Computed values

According to HSE06 hybrid DFT, a neutral vacancy on the Na sublattice in NbNa3Se4 in I-43m, No. 217 (32-atom cell, μi = μi(pure element)) (remark: doubtful: it includes the strain energy of another functional's geometry) has a formation energy of 3.05 eV.